Computed values

Q: What does GW (G0W0 from r2SCAN) give for quartz-type BPO4?
A: The computed band gap is 11.04 eV.

Q: What does r2SCAN give for RbSbTeO6 [No. 74]?
A: The density is 5.42 g/cm³, the energy above competing phases is -93 meV/atom and the cohesive energy is 4.03 eV/atom.

Q: What does r2SCAN give for VNi5Be2 [No. 123]?
A: The density is 7.66 g/cm³, the energy above competing phases is 32 meV/atom, the cohesive energy is 4.75 eV/atom and the states at Fermi level is 0.62 per eV per atom.

Q: What does r2SCAN give for Zr2MnOs [No. 225]?
A: The largest atomic moment is 3.54 μB, the magnetisation is 0.42 T, the size of the spin polarisation at Fermi level is 31 % and the lead of parallel spins over the best other order is 66 meV per magnetic atom.

Q: What does r2SCAN+D4 give for (PCl4)(SO3Cl) [No. 146]?
A: The net moment is 0.00 μB per atom.

Q: What does r2SCAN give for WMnB [Pnma]?
A: The shear modulus is 204 GPa and the Young's modulus is 502 GPa.

Task: estimate the r2SCAN+rVV10 result for cubic CsSnCl3 [Pm-3m].
Answer: net moment 0.00 μB per atom

Task: estimate the PBE result for Sr2FeO3F [P4/nmm].
Answer: largest atomic moment 3.32 μB, magnetisation 0.00 T and lead of parallel spins over the best other order -270 meV per magnetic atom

Q: What does r2SCAN give for B3AsO6 [No. 34]?
A: The net moment is 0.00 μB per atom.

Q: What does PBEsol give for FeGe2 [I4/mcm] (compare: elements)?
A: The volume in PBEsol is 13.75 Å³ per atom, the formation energy in PBEsol is -0.153 eV per atom and the largest moment on an atom in PBEsol is 1.36 μB.

Task: estimate the PBE result for Li8SnAs [No. 164].
Answer: net moment 0.00 μB per atom

Q: What does r2SCAN give for CaMg(CO3)2 [No. 14]?
A: The net moment is 0.00 μB per atom.